Simulation summary

With binary-encounter-Bethe (BEB) theory on Hartree-Fock orbitals with an ωB97M-V threshold, we obtain for gaseous AlH2Br (name: bromodihydridoaluminium) (remark: not checked against measurements) a total electron-impact ionization cross section at 12 eV of 0.250 Å², a total electron-impact ionization cross section at 15 eV of 1.59 Å², a total electron-impact ionization cross section at 20 eV of 3.83 Å², a total electron-impact ionization cross section at 30 eV of 6.36 Å², a total electron-impact ionization cross section at 50 eV of 7.85 Å² and a total electron-impact ionization cross section at 70 eV of 7.82 Å².
With binary-encounter-Bethe (BEB) theory on Hartree-Fock orbitals with an ωB97M-V threshold, we obtain for gaseous (CF3CO)2O (name: trifluoroacetic anhydride) (remark: not checked against measurements) a total electron-impact ionization cross section at 12 eV of 0.00224 Å², a total electron-impact ionization cross section at 15 eV of 0.159 Å², a total electron-impact ionization cross section at 20 eV of 1.00 Å², a total electron-impact ionization cross section at 30 eV of 4.80 Å², a total electron-impact ionization cross section at 50 eV of 9.91 Å² and a total electron-impact ionization cross section at 70 eV of 12.3 Å².
Calculations on gaseous Mo(iPr)F5 (name: pentafluoro(isopropyl)molybdenum) with binary-encounter-Bethe (BEB) theory on Hartree-Fock orbitals with an ωB97M-V threshold (remark: not checked against measurements; Hartree-Fock's electronic state may differ from DFT's) yield a total electron-impact ionization cross section at 12 eV of 0.111 Å², a total electron-impact ionization cross section at 15 eV of 0.388 Å², a total electron-impact ionization cross section at 20 eV of 2.12 Å², a total electron-impact ionization cross section at 30 eV of 6.93 Å², a total electron-impact ionization cross section at 50 eV of 12.1 Å² and a total electron-impact ionization cross section at 70 eV of 14.1 Å².
Calculations on gaseous GeH2(OMe)2 (name: dimethoxygermane) with binary-encounter-Bethe (BEB) theory on Hartree-Fock orbitals with an ωB97M-V threshold (remark: not checked against measurements) yield a total electron-impact ionization cross section at 12 eV of 0.322 Å², a total electron-impact ionization cross section at 15 eV of 1.29 Å², a total electron-impact ionization cross section at 20 eV of 3.70 Å², a total electron-impact ionization cross section at 30 eV of 7.77 Å², a total electron-impact ionization cross section at 50 eV of 11.4 Å² and a total electron-impact ionization cross section at 70 eV of 12.3 Å².
Calculations on gaseous SnOBr (name: bromooxotin) with binary-encounter-Bethe (BEB) theory on Hartree-Fock orbitals with an ωB97M-V threshold (remark: not checked against measurements) yield a total electron-impact ionization cross section at 12 eV of 0.498 Å², a total electron-impact ionization cross section at 15 eV of 1.92 Å², a total electron-impact ionization cross section at 20 eV of 4.16 Å², a total electron-impact ionization cross section at 30 eV of 6.85 Å², a total electron-impact ionization cross section at 50 eV of 8.72 Å² and a total electron-impact ionization cross section at 70 eV of 8.91 Å².
With binary-encounter-Bethe (BEB) theory on Hartree-Fock orbitals with an ωB97M-V threshold, we obtain for gaseous AsBr3 (name: arsenic tribromide) (remark: not checked against measurements) a total electron-impact ionization cross section at 12 eV of 0.572 Å², a total electron-impact ionization cross section at 15 eV of 2.92 Å², a total electron-impact ionization cross section at 20 eV of 6.96 Å², a total electron-impact ionization cross section at 30 eV of 11.6 Å², a total electron-impact ionization cross section at 50 eV of 14.8 Å² and a total electron-impact ionization cross section at 70 eV of 15.0 Å².
With binary-encounter-Bethe (BEB) theory on Hartree-Fock orbitals with an ωB97M-V threshold, we obtain for gaseous ScCl3(C2H4) (name: trichloro(ethylene)scandium) (remark: not checked against measurements; Hartree-Fock's electronic state may differ from DFT's) a total electron-impact ionization cross section at 12 eV of 0.0989 Å², a total electron-impact ionization cross section at 15 eV of 2.02 Å², a total electron-impact ionization cross section at 20 eV of 6.13 Å², a total electron-impact ionization cross section at 30 eV of 11.6 Å², a total electron-impact ionization cross section at 50 eV of 16.0 Å² and a total electron-impact ionization cross section at 70 eV of 16.9 Å².
With binary-encounter-Bethe (BEB) theory on Hartree-Fock orbitals with an ωB97M-V threshold, we obtain for gaseous VO2F (name: fluorodioxovanadium) (remark: not checked against measurements; its ionization threshold is unsure; Hartree-Fock's electronic state may differ from DFT's) a total electron-impact ionization cross section at 12 eV of 0.00575 Å², a total electron-impact ionization cross section at 15 eV of 0.205 Å², a total electron-impact ionization cross section at 20 eV of 1.19 Å², a total electron-impact ionization cross section at 30 eV of 3.16 Å², a total electron-impact ionization cross section at 50 eV of 5.19 Å² and a total electron-impact ionization cross section at 70 eV of 6.02 Å².